Computed values

As_Sb (4-fold site) in Ru₉Zn₇Sb₈ (Fm3̄m) (1 in 8) was studied in PBEsol, where its ΔE_sub equals 0.04 eV.
Within r2SCAN, Co_Ge in cadmium germanium diphosphide chalcopyrite (1 in 8) is found to have a ΔE_sub of 1.17 eV.
Pb substituting for Sb in Na2ScSbTe4 (P2/m) (1 in 4) was studied in PBEsol, where its ΔE_sub equals 0.03 eV.
Within MS1, Hf_Y in Y₂Au₃Ga₄Al (C222) (1 in 6) (remark: doubtful: it includes the strain energy of another functional's geometry) is found to have a ΔE_sub of 1.99 eV.
Within r2SCAN, Zr_Hf in HfTe₃ (hafnium tritelluride) (P2₁/m) (1 in 8) (remark: doubtful: it includes the strain energy of another functional's geometry) is found to have a ΔE_sub of -0.42 eV.
Cu substituting for Pd in CaPdRuGe2 (I-4m2) (1 in 5) was studied in HSE06, where its ΔE_sub equals 1.60 eV.
Within LDA, Sn_Nb in cation-ordered rock-salt trilithium niobate (1 in 4) (remark: doubtful: it includes the strain energy of another functional's geometry) is found to have a ΔE_sub of 6.90 eV.
Within r2SCAN, In substituting for Zn in CdHg2ZnTe4 (P-42m) (1 in 4) (remark: doubtful) is found to have a ΔE_sub of 0.50 eV.
Within HSE06, N substituting for C (site 5 of 6) in Ta2TiSi3C6 (P3m1) (1 in 18) is found to have a ΔE_sub of -1.73 eV.
Mn_Li (site 1 of 3) in Li₇TaO₆ (R3) (1 in 14) was studied in PBEsol, where its ΔE_sub equals 4.11 eV.
Within PBEsol, Cs substituting for K in Fr2KAlCl6 (Fm-3m) (1 in 4) is found to have a ΔE_sub of 0.37 eV.
Al_Ta in TaSi₂ (tantalum disilicide) (P3₁12) (1 in 9) was studied in PET-MAD-S 1.6 (machine-learned potential), where its ΔE_sub equals 2.94 eV.
Cu substituting for Ni in NbIrNiZn (I-4m2) (1 in 8) was studied in HSE06 (remark: doubtful: it includes the strain energy of another functional's geometry), where its ΔE_sub equals 0.89 eV.
O_S in luzonite (Cu₃AsS₄) (1 in 16) was studied in PBEsol, where its ΔE_sub equals -0.51 eV.
Within r2SCAN, Pb substituting for Ge in stannite Cu2CdGeSe4 (I-42m) (1 in 8) is found to have a ΔE_sub of 0.42 eV.
Within SevenNet-0 (machine-learned potential), Nb_W in WMo₅Co₇ (R3m) (1 in 4) is found to have a ΔE_sub of -0.11 eV.
Within PBEsol, Mo_W in NbWMn₄ (F4̄3m) (1 in 4) is found to have a ΔE_sub of 0.06 eV.
Pt_Cu (next to 10 Cu and 2 Rh) in RhCu₈ (I4/mmm) (1 in 24) was studied in HSE06, where its ΔE_sub equals -0.43 eV.
Within r²SCAN+SOC, Nb_Ta in LaTa₄O₁₂ (Im3̄m) (1 in 8) is found to have a ΔE_sub of 0.80 eV.
Within r²SCAN+SOC, W_Pd in Pd₂B (Pnnm) (1 in 16) (remark: doubtful: it includes the strain energy of another functional's geometry) is found to have a ΔE_sub of 2.28 eV.
Within MACE-MPA-0 (machine-learned potential), Cu_Co in CoAlSi (F4̄3m) (1 in 8) is found to have a ΔE_sub of 0.49 eV.
Ga substituting for Ta (site 2 of 2) in 4Hb-TaSe2 (P63/mmc) (1 in 12) was studied in r2SCAN (remark: doubtful: it includes the strain energy of another functional's geometry), where its ΔE_sub equals 3.14 eV.
Cu substituting for Mo in La2MoO6 (I41/acd) (1 in 4) was studied in BEEF-vdW (remark: doubtful: it includes the strain energy of another functional's geometry), where its ΔE_sub equals 11.08 eV.
Pd_Ni (next to 8 Al, 4 Ir, 1 Ni and 1 Pt) in IrPtNi₂Al₄ (Cm) (1 in 8) was studied in PET-OMat-S (machine-learned potential), where its ΔE_sub equals -0.34 eV.